Computed values

Q: What does r2SCAN+rVV10 with HSE06 band edges give for S vacancy in AgInSeS (I212121) (remark: further charges may be stable)?
A: The transition level ε(0/+2) measured from the VBM is 0.28 eV and the transition level ε(0/+2) measured down from the CBM is 0.95 eV.

Task: estimate the DFT-HSE06 result for a hydrogen interstitial (H_i) in T2-MgAl2C2.
Answer: transition level ε(−1/+1) measured from the VBM 1.78 eV and transition level ε(−1/+1) measured down from the CBM 0.71 eV

Task: estimate the DD-RSH-CAM result for lithium on the carbon site (Li_C) in 4H-SiC (Wyckoff site 2a, x = 0, y = 0, z = 0.19) (remark: further charges may be stable).
Answer: transition level ε(+2/+3) measured from the VBM 1.49 eV, transition level ε(+2/+3) measured down from the CBM 1.87 eV, transition level ε(+1/+2) measured from the VBM 1.63 eV, transition level ε(+1/+2) measured down from the CBM 1.73 eV, transition level ε(0/+1) measured from the VBM 2.19 eV and transition level ε(0/+1) measured down from the CBM 1.17 eV

Task: estimate the DFT-r2SCAN result for an oxygen self-interstitial next to sulfur on the oxygen site (O_i–S_O) in monoclinic HfO2 (P21/c, monoclinic) (remark: S_O–O_i(+4) has rearranged away from the named sites; S_O–O_i(+2) has rearranged away from the named sites).
Answer: transition level ε(+2/+4) measured from the VBM 0.59 eV

Task: estimate the DD-RSH-CAM result for interstitial H in MgSb2O4 (P42/mbc).
Answer: transition level ε(−1/+1) measured from the VBM 3.60 eV and transition level ε(−1/+1) measured down from the CBM 0.67 eV

Q: What does DFT-HSE06 give for an indium-on-sulfur antisite (In_S) in SrIn2S4 (Fddd, orthorhombic) (32h site at (0.02, -0.0, 0.66)) (remark: further charges may be stable)?
A: The transition level ε(+1/+3) measured from the VBM is 1.25 eV, the transition level ε(+1/+3) measured down from the CBM is 1.97 eV, the transition level ε(0/+1) measured from the VBM is 2.46 eV, the transition level ε(0/+1) measured down from the CBM is 0.76 eV, the transition level ε(−1/0) measured from the VBM is 2.56 eV and the transition level ε(−1/0) measured down from the CBM is 0.66 eV.

Task: estimate the DFT-HSE06 result for a silver-on-gallium antisite (Ag_Ga) in chalcopyrite AgGaSe2 (I-42d, tetragonal).
Answer: transition level ε(−1/0) measured from the VBM 0.43 eV, transition level ε(−1/0) measured down from the CBM 1.01 eV, transition level ε(−2/−1) measured from the VBM 0.91 eV and transition level ε(−2/−1) measured down from the CBM 0.53 eV

Q: What does DD-RSH-CAM give for lithium on the magnesium site (Li_Mg) in MgZn2(AsO4)2 (P21/c, monoclinic) (remark: further charges may be stable)?
A: The transition level ε(−1/0) measured from the VBM is 2.38 eV and the transition level ε(−1/0) measured down from the CBM is 5.02 eV.

Q: What does DD-RSH-CAM give for bromine on the tellurium site (Br_Te) in GaGeTe (R-3m, rhombohedral) (remark: further charges may be stable)?
A: The transition level ε(−1/+1) measured from the VBM is 0.87 eV and the transition level ε(−1/+1) measured down from the CBM is 0.12 eV.

Task: estimate the DFT-HSE06 result for a tellurium-on-cadmium antisite (Te_Cd) in ordered CdTe0.2S0.8 (I-4m2, tetragonal) (Wyckoff site 2a, x = 0, y = 0, z = 0) (remark: further charges may be stable).
Answer: transition level ε(0/+1) measured from the VBM 0.31 eV and transition level ε(0/+1) measured down from the CBM 1.07 eV

Task: estimate the DFT-r2SCAN result for a tellurium divacancy (V_Te–V_Te) in CdTe.
Answer: transition level ε(+2/+4) measured from the VBM 0.07 eV and transition level ε(0/+2) measured from the VBM 0.77 eV

Q: What does DFT-HSE06 give for fluorine on the sulfur site (F_S) in Y4N2S3 (Pnnm, orthorhombic) (at (x, y, z) = (0.3, 0.8, 0), Wyckoff 4g) (remark: further charges may be stable)?
A: The transition level ε(0/+1) measured from the VBM is 2.07 eV and the transition level ε(0/+1) measured down from the CBM is 0.05 eV.

Task: estimate the r2SCAN with HSE06 band edges result for a magnesium vacancy (V_Mg) in kieserite (MgSO4·H2O).
Answer: transition level ε(+1/+2) measured from the VBM 0.31 eV, transition level ε(+1/+2) measured down from the CBM 7.36 eV, transition level ε(−2/−1) measured from the VBM 2.94 eV and transition level ε(−2/−1) measured down from the CBM 4.73 eV

Q: What does r2SCAN with HSE06 band edges give for a scandium-on-tantalum antisite (Sc_Ta) in double perovskite Ba2ScTaO6 (Fm-3m, cubic) (remark: further charges may be stable)?
A: The transition level ε(−2/−1) measured from the VBM is 0.90 eV and the transition level ε(−2/−1) measured down from the CBM is 3.76 eV.

Task: estimate the r2SCAN with HSE06 band edges result for barium on the potassium site (Ba_K) in KLi4NbO5 (P-1, triclinic).
Answer: transition level ε(0/+1) measured from the VBM 4.70 eV and transition level ε(0/+1) measured down from the CBM 0.89 eV

Task: estimate the DD-RSH-CAM result for As on Sn's site in Heusler Ru2TiSn (Fm-3m) (remark: further charges may be stable).
Answer: transition level ε(0/+1) measured from the VBM 0.42 eV and transition level ε(0/+1) measured down from the CBM 0.00 eV

Task: estimate the DFT-HSE06 result for sulfur on the nitrogen site (S_N) in Y(CN2)F (P21/m, monoclinic) (Wyck. 2e, frac. coords [0.56, 0.25, 0.78]).
Answer: transition level ε(0/+1) measured from the VBM 2.89 eV, transition level ε(0/+1) measured down from the CBM 1.67 eV, transition level ε(−1/0) measured from the VBM 2.99 eV and transition level ε(−1/0) measured down from the CBM 1.57 eV

Task: estimate the DFT-HSE06 result for a fluorine vacancy (V_F) in BaGeOF4 (Pbcm, orthorhombic) (Wyck. 8e, frac. coords [0.32, 0.58, 0.52]) (remark: further charges may be stable).
Answer: transition level ε(−1/+1) measured from the VBM 4.22 eV and transition level ε(−1/+1) measured down from the CBM 2.06 eV

Q: What does DFT-r2SCAN give for zirconium on the silicon site next to carbon on the silicon site (Zr_Si–C_Si) in alpha-quartz SiO2 (remark: C_Si–Zr_Si(-2) has rearranged away from the named sites; the host may rearrange around C_Si–Zr_Si(-2))?
A: The transition level ε(−2/−1) measured from the VBM is 5.73 eV.

Q: What does r2SCAN with HSE06 band edges give for phosphorus on the carbon site (P_C) in Mg2B24C (P-4n2, tetragonal)?
A: The transition level ε(0/+1) measured from the VBM is 3.33 eV and the transition level ε(0/+1) measured down from the CBM is 0.06 eV.

Q: What does r2SCAN+rVV10 with HSE06 band edges give for Te vacancy in BaAgScTe2Se (Cmcm) (remark: further charges may be stable; By its imaginary polar vibration the perfect crystal would distort at 0 K, and these numbers are for the undistorted form)?
A: The transition level ε(+1/+2) measured from the VBM is 0.52 eV, the transition level ε(+1/+2) measured down from the CBM is 0.72 eV, the transition level ε(0/+1) measured from the VBM is 0.54 eV and the transition level ε(0/+1) measured down from the CBM is 0.70 eV.

Q: What does r2SCAN with HSE06 band edges give for N on S's site in SrS3 (P-421m) (site 4e at 0.18 0.68 0.47)?
A: The transition level ε(0/+1) measured from the VBM is 0.70 eV, the transition level ε(0/+1) measured down from the CBM is 1.89 eV, the transition level ε(−1/0) measured from the VBM is 1.63 eV and the transition level ε(−1/0) measured down from the CBM is 0.96 eV.

Q: What does DD-RSH-CAM give for interstitial Hg in Hg2BeTe3 (Cmc21)?
A: The transition level ε(+1/+2) measured from the VBM is 0.35 eV, the transition level ε(+1/+2) measured down from the CBM is 1.09 eV, the transition level ε(0/+1) measured from the VBM is 0.65 eV and the transition level ε(0/+1) measured down from the CBM is 0.79 eV.

Q: What does r2SCAN+rVV10 with HSE06 band edges give for interstitial P in BaMg2P2 (P-3m1) (remark: further charges may be stable)?
A: The transition level ε(+1/+3) measured from the VBM is 0.48 eV, the transition level ε(+1/+3) measured down from the CBM is 1.30 eV, the transition level ε(−1/+1) measured from the VBM is 1.11 eV and the transition level ε(−1/+1) measured down from the CBM is 0.68 eV.

Task: estimate the DFT-HSE06 result for an oxygen vacancy (V_O) in Bi3O2S3 (I4/mmm, tetragonal).
Answer: transition level ε(+1/+2) measured from the VBM 0.84 eV, transition level ε(+1/+2) measured down from the CBM 0.00 eV, transition level ε(0/+1) measured from the VBM 0.84 eV and transition level ε(0/+1) measured down from the CBM 0.00 eV

Task: estimate the DFT-HSE06 result for nitrogen on the sulfur site (N_S) in GaPSeS3 (P1, triclinic) (Wyckoff site 1a, x = 0.36, y = 0.86, z = 0.26) (remark: further charges may be stable).
Answer: transition level ε(−1/0) measured from the VBM 0.72 eV and transition level ε(−1/0) measured down from the CBM 2.42 eV

Task: estimate the DFT-HSE06 result for an aluminum vacancy (V_Al) in defect chalcopyrite HgAl2Se4 (I-4, tetragonal) (Wyckoff position 2b at (0, 0, 0.5)) (remark: further charges may be stable).
Answer: transition level ε(−2/−1) measured from the VBM 1.44 eV, transition level ε(−2/−1) measured down from the CBM 0.97 eV, transition level ε(−3/−2) measured from the VBM 1.75 eV and transition level ε(−3/−2) measured down from the CBM 0.66 eV

Task: estimate the DFT-HSE06 result for a ruthenium interstitial (Ru_i) in cubic Dy2O3 (remark: further charges may be stable; 4f levels left out).
Answer: transition level ε(0/+1) measured from the VBM 4.40 eV, transition level ε(0/+1) measured down from the CBM 1.09 eV, transition level ε(−2/0) measured from the VBM 4.70 eV and transition level ε(−2/0) measured down from the CBM 0.79 eV

Q: What does r2SCAN with HSE06 band edges give for promethium on the copper site (Pm_Cu) in Cu2SiSe3 (Cc, monoclinic) (Wyckoff site 4a, x = 0, y = 0.09, z = 0) (remark: further charges may be stable; 4f levels left out)?
A: The transition level ε(0/+2) measured from the VBM is 0.81 eV and the transition level ε(0/+2) measured down from the CBM is 0.58 eV.

Task: estimate the PBE0 result for a hydrogen interstitial next to carbon on the oxygen site (H_i–C_O) in bixbyite In2O3 (Ia-3, cubic) (remark: the host may rearrange around C_O–H_i(+5); C_O–H_i(+5) may not be converged; the host may rearrange around C_O–H_i(+3)).
Answer: transition level ε(+3/+5) measured from the VBM 2.06 eV

Q: What does DFT-HSE06 give for an oxygen–copper divacancy (V_O–V_Cu) in cuprite (Cu2O)?
A: The transition level ε(−1/0) measured from the VBM is 0.52 eV and the transition level ε(−1/0) measured down from the CBM is 1.52 eV.

Task: estimate the DFT-HSE06 result for a nickel interstitial (Ni_i) in sapphire (Al2O3).
Answer: transition level ε(+2/+3) measured from the VBM 0.41 eV, transition level ε(+2/+3) measured down from the CBM 7.68 eV, transition level ε(+1/+2) measured from the VBM 4.50 eV, transition level ε(+1/+2) measured down from the CBM 3.60 eV, transition level ε(0/+1) measured from the VBM 6.19 eV and transition level ε(0/+1) measured down from the CBM 1.90 eV